* K2Cu2MgCl6 (C2/m): r²SCAN+rVV10 shifted to the HSE06 gap photon energy at which the direct absorption coefficient reaches 1 μm⁻¹ 3.98 eV, theoretical absorption onset energy minus bandgap 0.23 eV, photon energy at which the direct absorption coefficient reaches 10 μm⁻¹ 4.93 eV, absorption coefficient at 589 nm from direct transitions 0.00 per μm, η_max of an ideal 0.5 μm thick solar cell (direct transitions only) 0.1 %
* Ta4CoAs (P4/mcc): r2SCAN avg. Bader vol. (Ta) 16.2 Å^3, avg. Bader vol. (Co) 14.0 Å^3, avg. Bader vol. (As) 17.9 Å^3
* TaWTe4 (Pmn21): r²SCAN+rVV10 avg. Bader vol. (Ta) 15.0 Å^3, avg. Bader vol. (W) 17.0 Å^3, avg. Bader vol. (Te) 31.2 Å^3
* CuAgAu (C2/m): r2SCAN N(EF) 0.25 per eV per atom
* NaUPd6 (P4/mmm): r2SCAN avg. Bader vol. (Na) 7.4 Å^3, avg. Bader vol. (U) 17.3 Å^3, avg. Bader vol. (Pd) 18.2 Å^3
* ScZrZn6 (Amm2): r2SCAN magnitude of the Zr quadrupole coupling constant 22.5 MHz, highest zero-field quadrupole resonance frequency of the Zr nuclei 6.75 MHz
* SrSnWO6 (P-31c): r²SCAN shifted to the HSE06 gap photon energy at which the direct absorption coefficient reaches 1 μm⁻¹ 4.29 eV, theoretical absorption onset energy minus bandgap 0.20 eV, photon energy at which the direct absorption coefficient reaches 10 μm⁻¹ 4.85 eV, absorption coefficient at 589 nm from direct transitions 0.00 per μm, η_max of an ideal 0.5 μm thick solar cell (direct transitions only) 0.0 %
* Ni7Si (Fm-3m): r2SCAN magnetic moment 0.46 μB per atom